DFT (r2SCAN) run on HfZrO4 [Pc, #7], H_i–Ti_Hf complex, polar orthorhombic phase, Hf and Zr in alternate (001) planes, charge 0, C1 symmetry, local vibrational mode: the 2nd highest of 3, a bend or wag of H across its bond to O finished: ¹⁶O → ¹⁸O isotope shift of the harmonic frequency for an O atom 0.97 Å from the defect H atom = -1.0 cm-1
HISS run on Ga vacancy with added 3 H near the interface of Si3N4 on the polar faces of Al0.25Ga0.75N, 3.2 Å from interface 1 on the Al0.25Ga0.75N side, metal-face Al0.25Ga0.75N(0001) in contact with Si3N4 (remark: one site in one model; not checked against measurements) finished: passivation energy gain relative to 3 free H atoms (positive = bound), for charge 0 both with and without the added atoms = 14.21 eV, energy released on binding 3 free H atoms, E_F at mid-gap of Al0.25Ga0.75N = 13.97 eV, binding energy w.r.t. 3 gas-phase H atoms (positive when bound), Fermi level at the conduction band edge of Al0.25Ga0.75N = 7.77 eV
optB88-vdW//rev-vdW-DF2 run on SiH(CH3)3 adsorbed on Ru(0001) with an O precoverage of 9.8 nm⁻², supercell area of 1.02 nm² (remark: the same calculation in rev-vdW-DF2 missed its lab check on clean surfaces) finished: ΔE_ads (negative for stable adsorption) = -1.46 eV
PBEsol + Kubo-Greenwood run on NiAl [Pm-3m, #221], iridium atoms randomly occupying nickel lattice sites, 6% of Ni sites, equivalent to 2.8 per 100 total lattice sites, no thermal vibrations, isotropic average finished: residual electrical resistivity = 10.7 uOhm cm, residual resistivity per unit defect concentration = 3.8 μΩ cm per % of sites
r2SCAN+rVV10 run on hydroxylated α-Al2O3(0001), with 5.1 terminal OH and 5.1 bridging OH per nm², Cl atom (bonded to Hf; accepting an H bond from O; one of 2 alike) of intact adsorbed HfCl4, coverage 0.73 per nm² (remark: a bond of the surface opens) finished: length of the Cl–Hf bond = 2.41 Å, r(H···A) as hydrogen-bond acceptor from O–H = 2.41 Å, perpendicular height above the outermost heavy atom of the adsorbate-free substrate = 0.9 Å
RPBE + defect scattering theory run on AuAl [P21/m, #11], rearranged defect that replaces one Au with C, cell_angle_beta 92 (remark: not checked against measurements; less reliable, as a host atom has left its site; another form may be the real one) finished: direction-averaged residual resistivity per atomic percent in the dilute limit = 25.1 μΩ cm per at.%
RPBE//rev-vdW-DF2 run on surface reaction (CH3)3CNH2* → (CH3)3CNH* + H* over Mo(110) in the presence of 2.3 adsorbed acac groups per nm², 1.75 nm² cell, acac: acetylacetonate (remark: the layer has a lower arrangement that the search missed; the barrier may be too high, as the path starts above the reactants' lowest state; the reactant is unbound in this method, so this means little) finished: transition-state energy relative to the adsorbed reactant = 1.41 eV
PBE0-D3(BJ)//ωB97X-D3(BJ) run on gaseous Fe(dmbd)(CO)3⁺, doublet, cation of: tricarbonyl(2,3-dimethylbutadiene)iron finished: electronic energy of the S = 3/2 state relative to the S = 1/2 state = 0.64 eV